We ran ωB97X-D3(BJ) on the post-reaction complex for the gas-phase ligand metathesis RuOF4 + TiCl4 → RuOClF3 + TiCl3F (total electron spin 0) and found that its r(Ru–F) of the scissile bond is 4.41 Å, its Mayer bond order (MBO) of the Ru–F bond cleaved during the reaction is 0.00, its r(Ti–Cl) of the scissile bond is 2.77 Å, its Mayer bond order (MBO) of the Ti–Cl bond cleaved during the reaction is 0.31, its d(Ru–Cl) for the bond formed by the reaction is 2.28 Å and its Ru-Cl MBO (bond formed on reaction) is 0.93. When the reactant complex of the gas-phase ligand exchange RuF5 + SiH(CH3)3 → RuHF4 + SiF(CH3)3 (quartet) is calculated with ωB97X-D3(BJ), the r(Ru–F) of the scissile bond is 1.85 Å, the Mayer bond order (MBO) of the Ru–F bond cleaved during the reaction is 0.80, the r(Si–H) of the scissile bond is 1.58 Å, the Mayer bond order (MBO) of the Si–H bond cleaved during the reaction is 0.48, the d(Ru–H) for the bond formed by the reaction is 1.76 Å and the Ru-H MBO (bond formed on reaction) is 0.41. We ran ωB97X-D3(BJ) on the pre-reaction complex of the gas-phase protolysis Ru(OH)F4 + H2O → Ru(OH)2F3 + HF (spin multiplicity 4) and found that its r(Ru–F) of the scissile bond is 1.86 Å, its Mayer bond order (MBO) of the Ru–F bond cleaved during the reaction is 0.82, its r(H–O) of the scissile bond is 0.97 Å, its Mayer bond order (MBO) of the H–O bond cleaved during the reaction is 0.95, its d(Ru–O) for the bond formed by the reaction is 2.16 Å and its Ru-O MBO (bond formed on reaction) is 0.40. When the gas-phase abstraction reaction of RuOF4 with GeH3 to give RuOF3 and GeH3F is calculated with ωB97X-D3(BJ), the d(Ru-F) for the reacting bond of reactant 1 is 1.83 Å, the Mayer bond order in reactant 1 of the Ru–F bond involved in the reaction is 0.83 and the Hirshfeld atomic charge on ruthenium in reactant 1 is 1.00 e.